Calculated properties

gaseous TaCl4(OSiH3), name: tetrachloro(siloxo)tantalum / CCSD(T)//ωB97X-D3(BJ) (remark: not checked against measurements) / vertical ionization energy: 10.94 eV / adiabatic ionization energy: 9.89 eV / vertical electron affinity: 1.95 eV / adiabatic electron affinity: 2.31 eV / anion vertical detachment energy: 2.64 eV
HfZrO4 (Pc), C on O's site next to F on O's site, polar orthorhombic phase, Hf and Zr in alternate (001) planes, charge -2, spin 1/2, on the O site with 1 Hf and 2 Zr at a mean 2.11 Å and the O site with 2 Hf and 2 Zr at a mean 2.19 Å, about C1 symmetry, nucleus: O with 2 Hf at 2.13 to 2.18 Å and 2 Zr at 2.14 to 2.18 Å, 2.18 Å from the atom with the most spin / HSE06 / isotropic ¹⁷O hyperfine coupling a: -2.12 MHz / axial ¹⁷O hyperfine coupling b (A∥ = a + 2b): -6.71 MHz / quadrupole coupling eQVzz/h of ¹⁷O: -0.84 MHz / field-gradient asymmetry η: 0.69 / net spin on the atom (in its Voronoi cell): 0.082 electrons / net p spin on the atom (in its PAW sphere): 0.020 electrons
CoSi (P2₁3), interstitial chlorine diffusion, highest saddle point for 3D diffusion, Cl coordinated by 2 Co and 3 Si, host Co displaced from lattice sites / r²SCAN / shortest Cl-Co distance: 1.99 Å / shortest Cl-Si distance: 2.08 Å / distance of Cl from the nearest ideal Co site (a vacated one): 1.25 Å
glassy InGaZnO₄, O atom (bonded to 1 In, 2 Ga and 1 Zn; 3.53 Å from the defect) at an O vacancy with one H 3.5 Å away (charge -1; as H on metal; the missing O was bonded to 3 In and 1 Ga; the metals nearest to the vacant site are In at 1.6 Å, In at 1.8 Å, In at 2.2 Å, Zn at 3.5 Å and Ga at 3.6 Å) / LAK on r²SCAN geometries (remark: such values missed their lab check; a learned potential made the glass; metals trap two of the electrons, and in HSE06 such forms are almost never as stable as charge +1) / quadrupole coupling C_Q of ¹⁷O: -2.35 MHz
reaction MoCp(NO)* → Mo(NO)* + (Cp)* on Mo(111) / harmonic transition-state theory on optB88-vdW//rev-vdW-DF2 (remark: the same calculation in rev-vdW-DF2 missed its lab check on barriers) / log10 of the forward rate constant in s⁻¹ (200 °C): 7.2 / log10 of the forward rate constant in s⁻¹ (300 °C): 8.1 / log10 of the forward rate constant in s⁻¹ (400 °C): 8.8
the transition state of the gas-phase ligand exchange Cu(dmap)2 + SiH(CH3)3 → CuH(dmap) + Si(CH3)3(OCH(CH2N(CH3)2)(CH3)), doublet path; dmap: 1-dimethylamino-2-propoxide / ωB97X-D3(BJ) / Si-O distance (forming bond): 1.90 Å / Si-O Mayer bond order (forming bond): 0.55
WC (P-6m2), Hf on W's site, rich limits set by the pure elements or spontaneous vacancies, ignoring other compounds / r²SCAN (remark: not checked against measurements; may not be converged with the cell's size) / solution energy (W-rich, Hf from bulk Hf): 0.74 eV / solution energy (C-rich, Hf from bulk Hf): 0.28 eV
zinc-blende BN, Hᵢ-Hᵢ pair, charge +1, spin 1/2, about C3v symmetry, nucleus: B with 4 N at 1.51 to 1.61 Å and 1 H at 1.57 Å, 1.57 Å from the atom with the most spin, mean of 3 alike / DD-PBE0 on HSE06 geometries (remark: this charge is never the stable one) / isotropic ¹¹B hyperfine coupling a: 29.4 MHz / axial ¹¹B hyperfine coupling b (A∥ = a + 2b): 1.29 MHz / quadrupole coupling eQVzz/h of ¹¹B: -0.71 MHz / net spin on the atom (in its Voronoi cell): 0.007 electrons
hydroxylated m-HfO₂(1̄11) surface with terminal OH, bridging OH and H₂O coverages of 2.3, 2.3 and 2.3 nm⁻², Cl atom (in Cl3Si; bonded to Si, and to Hf of the surface; one of 2 alike) of reacted SiCl4 (split into Cl3Si (on Hf and O) and Cl (with no bond to the surface)), adsorbate coverage of 0.76 per nm² / PBEsol ΔSCF on r²SCAN+rVV10 geometries (remark: its lab check passed, but had no case like this; other products may be lower) / core-level Cl 2p3/2 binding energy (from the vacuum level of the adsorbate-free surface, calibrated to one measured line): 204.10 eV
a bilayer of GaSe-type GaInS2 (S-Ga-In-S from the bottom) on HfSe2 in AbC AccA stacking, sites lettered from the bottom, anions in capitals, strained to a common lattice / HSE06 on r²SCAN+rVV10 geometries (remark: not checked against measurements) / valence band maximum relative to the vacuum above (at Γ): -6.448 eV / share of the valence band maximum on layer 1 from the bottom: 100 % / share of the valence band maximum on layer 2 from the bottom: 0.00 % / conduction band minimum relative to the vacuum above (at M): -5.251 eV / share of the conduction band minimum on layer 1 from the bottom: 99 % / share of the conduction band minimum on layer 2 from the bottom: 1 %
monoclinic ZrO₂ (P2₁/c), La_Zr-Ta_Zr pair, charge +1, spin 1/2, about C1 symmetry, nucleus: Zr with 7 O at 2.01 to 2.71 Å, 2.71 Å from the atom with the most spin / HSE06 (remark: hardly checked against measurements for such a metal; a lower, rearranged state exists; the isotropic part is numerically unsure by about 3 MHz; the isotropic part lacks core polarization) / isotropic ⁹¹Zr hyperfine coupling a: 9.15 MHz
gaseous WCl5(NEt2)⁺, doublet, cation of: pentachloro(diethylamido)tungsten / ωB97X-D3(BJ) (remark: the ion is at best metastable) / zero-point energy: 4.022 eV